[r²SCAN] AlTa3N6 [P21/c]: energy of formation = -1.23 eV per atom
[r2SCAN+U] TiReO4 [I4_1md]: shear modulus = 94 GPa, Young's modulus = 252 GPa
[r²SCAN] YScO2 [R-3m], (0001) surface: work function = 3.69 eV
[r²SCAN] LaCrCoSi2 [P4/nmm]: energy of formation = -0.58 eV per atom
[r2SCAN+rVV10] IrTaNbO7 [Pna21]: calculated band gap = 0.00 eV
[r²SCAN] Ca2Mg3CdNiS7 [R3m]: energy of formation = -1.54 eV per atom
[r2SCAN+rVV10] RhSiSb [C2/m]: energy of formation = -0.52 eV per atom
[HSE06] LiSi2N3 [P6_1]: calculated least direct gap = 5.67 eV, density = 3.07 g/cm³, energy above competing phases = 56 meV/atom
[optB86b-vdW] AsTeS [P-1]: density = 4.80 g/cm³, states at Fermi level = 0.246 per eV per atom
[r²SCAN] Hf5Au6In7 [P3m1]: density = 11.87 g/cm³, energy above competing phases = 32 meV/atom, cohesive energy = 4.30 eV/atom, states at Fermi level = 0.16 per eV per atom
[r²SCAN] Zr2AgSi [I4/mcm] (remark: the magnetic order is undecided): largest atomic moment = 0.11 μB, magnetisation = 0.07 T, size of the spin polarisation at Fermi level = 7 %, lead of parallel spins over the best other order = 2 meV per magnetic atom
[r2SCAN+rVV10] Cu2RuTe3 [Pmn2_1]: volume = 20.9 Å³ per atom
[r2SCAN+rVV10] Pd2Ir2S5 [Pna2_1]: density = 8.23 g/cm³, energy above competing phases = 159 meV/atom, cohesive energy = 4.72 eV/atom
[r2SCAN+rVV10] GaHfSbO6 [Pna2_1], spin-unpolarized: volume = 10.7 Å³ per atom
[r2SCAN+U] Ni3Fe6TeO15 [R3c]: largest atomic moment = 3.93 μB, lead of parallel spins over the best other order = -158 meV per magnetic atom
[r²SCAN] LaCoGe [I4_1md]: shear modulus = 38 GPa, Young's modulus = 97 GPa